Computed values

MoN$_{2}$V (P-6, hexagonal) by PET-MAD-S 1.6 (machine-learned potential) → wavenumber of the lowest-lying optical phonon at the Brillouin zone centre (negative if imaginary) 209.6 cm-1
Br$_{4}$CsIn$_{2}$Tl (P2/m, monoclinic) by BLYP (remark: doubtful) → m$_{e}$* 0.46 m₀
BaCaFSb (P4/nmm, tetragonal) by r2SCAN+SOC → computed band gap E$_{g}$ 1.32 eV
ordered In$_{0.6}$Al$_{0.4}$P$_{0.4}$Sb$_{0.6}$ (R3m, rhombohedral), -3% (0001) biaxial strain by DFT (r2SCAN) → mean atomic volume 27.7 Å3/atom
ordered Mg$_{0.25}$Hg$_{0.25}$Zn$_{0.5}$S (R3m, rhombohedral), -2.4% (0001) biaxial strain by hybrid DFT (HSE06) → wavenumber of the lowest-lying optical phonon at the Brillouin zone centre (negative if imaginary) 33.21 cm-1
ordered Sr$_{0.8}$Ca$_{0.2}$S (I4/mmm, tetragonal) by DFT (r2SCAN) → mean atomic volume 26.7 Å3/atom
Ag$_{3}$Ti (P6$_{3}$/mmc, hexagonal), +1% (0001) biaxial strain by hybrid DFT (HSE06) (remark: doubtful) → mean atomic volume 18.0 Å3/atom
NaICl2 (C2/c), +1% biaxial strain in the (001) plane by hybrid DFT (HSE06) (remark: without LO-TO splitting) → highest Γ-point phonon frequency 271 cm-1
Ga2Al3P2As3 (R3m) by DFT (PBEsol) → bulk modulus K 77 GPa
CGe$_{5}$Si$_{2}$ (P3m1, trigonal), +1.5% uniaxial strain parallel to [11-20] by DFT (r2SCAN) → mean atomic volume 19.5 Å3/atom
Cs2K2Cd4AsP3 (Cm), at 1 GPa by DFT (r2SCAN) → mean atomic volume 29.7 Å3/atom
Ga2SeS (P1) by HSE06+D3(BJ) → computed band gap E$_{g}$ 2.06 eV
AsHfNb (P4/nmm, tetragonal) by DFT (PBEsol) → heat of formation -0.76 eV per atom
ordered Zn$_{2}$SbI$_{0.5}$Br$_{0.5}$ (I-4, tetragonal) by DFT (LDA) → heat of formation -0.29 eV per atom
HfSeTe (P3m1, trigonal) by HSE06+D3(BJ) → density of states N(E) averaged over approximately E$_{F}$ ± 0.2 eV 0.068 states/eV per atom
21R-silicon carbide (R3m, rhombohedral), +3.6% uniaxial strain parallel to [1-100] by hybrid DFT (HSE06) → computed min. direct gap 3.814 eV [measured: unstrained SiC (cubic, F-43m): smallest direct gap 6.0 eV (300 K)]